SnCe3K3Se8 (No. 166) by r²SCAN+rVV10 => Ce 5d contribution to N(EF) in states per eV per Ce atom 0.095, Ce 4f contribution to N(EF) in states per eV per Ce atom 3.79, Sn 5s contribution to N(EF) in states per eV per Sn atom 0.30, Sn 5p contribution to N(EF) in states per eV per Sn atom 0.016, Se 4p contribution to N(EF) in states per eV per Se atom 0.055
YCuZn (Pnma) by r²SCAN => Y 4d contribution to N(EF) in states per eV per Y atom 1.02, Cu 3d contribution to N(EF) in states per eV per Cu atom 0.075, Zn 3d contribution to N(EF) in states per eV per Zn atom 0.010
Al4Au3MgCa2 (No. 115) by r²SCAN => Ca 3d contribution to N(EF) in states per eV per Ca atom 0.48, Au 5d contribution to N(EF) in states per eV per Au atom 0.10, Al 3p contribution to N(EF) in states per eV per Al atom 0.65
AlNbTi2C (No. 123) by r²SCAN => Ti 3d contribution to N(EF) in states per eV per Ti atom 0.46, Nb 4d contribution to N(EF) in states per eV per Nb atom 0.33, Al 3p contribution to N(EF) in states per eV per Al atom 0.019, C 2p contribution to N(EF) in states per eV per C atom 0.030